{"compound": "HfCu2Al", "space_group": "#194", "system": "Si-for-Al substitution, 1/8 substitution", "method": "r2SCAN", "substitution energy [eV]": 0.1}